Computed values

Task: estimate the r²SCAN+rVV10 result for a cobalt-for-mercury substitution (Co_Hg) in HgO in P3_221 (1/12 substitution).
Answer: net μ_spin per cell 3.001 Bohr magnetons and maximum atom-resolved spin moment 2.494 Bohr magnetons

Task: estimate the GGA-PBEsol result for a neutral Ag-on-Se antisite (4-fold site) in Ba2Ag2Se3 in P-1 (28-atom cell) (remark: doubtful: the moment doesn't fit the electron count, so bands are partly filled on this k-mesh).
Answer: net μ_spin per cell 0.667 Bohr magnetons and maximum atom-resolved spin moment 0.046 Bohr magnetons

Task: estimate the GGA-PBEsol result for a neutral missing tantalum atom (v_Ta) in TaBi3O7 in C222_1 (44-atom supercell).
Answer: net μ_spin per cell 1 Bohr magnetons and maximum atom-resolved spin moment 0.118 Bohr magnetons

Q: What does r²SCAN+rVV10 give for a silicon-for-carbon substitution (Si_C) in a sheet of CoC4N2H4Cl2 (1/8 substitution)?
A: The net μ_spin per cell is 4 Bohr magnetons and the maximum atom-resolved spin moment is 2.544 Bohr magnetons.

Q: What does LDA give for Cu substituting for Ti in TiO2-II in Pbcn (25% Cu)?
A: The net μ_spin per cell is 0.913 Bohr magnetons and the maximum atom-resolved spin moment is 0.365 Bohr magnetons.

Task: estimate the GGA-PBEsol result for a cobalt-for-tin substitution (Co_Sn) in kesterite SnZnCu2Se4 (1/5 substitution) (remark: doubtful: the moment doesn't fit the electron count, so bands are partly filled on this k-mesh).
Answer: net μ_spin per cell 1.204 Bohr magnetons and maximum atom-resolved spin moment 1.367 Bohr magnetons

Task: estimate the GGA-PBEsol result for the neutral cobalt self-interstitial (Co_i) in Al2CoHf in P4/mmm (32-atom supercell) (remark: doubtful).
Answer: net μ_spin per cell 2.947 Bohr magnetons

Task: estimate the GGA-PBEsol result for Hf substituting for In (site 1 of 3) in In3GaAl3P7 in Imm2 (1 in 6) (remark: doubtful).
Answer: net μ_spin per cell 0.167 Bohr magnetons and maximum atom-resolved spin moment 0.055 Bohr magnetons

Q: What does r²SCAN give for a zinc-for-chromium substitution (Zn_Cr) in CrLiK2F6 in Fm-3m (1/4 substitution)?
A: The net μ_spin per cell is 8 Bohr magnetons and the maximum atom-resolved spin moment is 2.559 Bohr magnetons.

Q: What does HSEsol give for a boron-for-carbon substitution (B_C) in GaAuCr4C2 in P-6m2 (1/8 substitution)?
A: The net μ_spin per cell is 36.72 Bohr magnetons and the maximum atom-resolved spin moment is 2.712 Bohr magnetons.

Q: What does LDA give for Sb substituting for Te in Ga2Se2Te in I41md (1 in 6)?
A: The net μ_spin per cell is 1 Bohr magnetons and the maximum atom-resolved spin moment is 0.833 Bohr magnetons.

Task: estimate the r²SCAN+rVV10 result for a tellurium-for-iodine substitution (Te_I) in PbThI6 in P-31c (1/24 substitution).
Answer: net μ_spin per cell 1 Bohr magnetons and maximum atom-resolved spin moment 0.570 Bohr magnetons

Q: What does Hartree-Fock give for a boron-for-carbon substitution (B_C) in KC in I4_1/acd (1/16 substitution)?
A: The net μ_spin per cell is 1 Bohr magnetons and the maximum atom-resolved spin moment is 0.337 Bohr magnetons.

Task: estimate the DSH result for a neutral Cd vacancy (site 1 of 3) in Cd3ZnS4 in R3m (32-atom cell) (remark: doubtful).
Answer: net μ_spin per cell 2 Bohr magnetons

Task: estimate the r²SCAN result for a manganese-for-silver substitution (Mn_Ag) (site 1 of 2) in ordered AgTe0.5S1.5 in Cc (1/12 substitution).
Answer: net μ_spin per cell 4 Bohr magnetons and maximum atom-resolved spin moment 4.224 Bohr magnetons

Q: What does r²SCAN give for a neutral Sn vacancy (site 1 of 2) in a sheet of MgSn3O4 (32-atom cell)?
A: The net μ_spin per cell is 2 Bohr magnetons and the maximum atom-resolved spin moment is 0.113 Bohr magnetons.